Simulation summary

PBEsol run on ordered Hf0.75Zr0.25O2 (P1) finished: mean Hf–neighbor distance (7 nearest neighbors) = 2.142 Å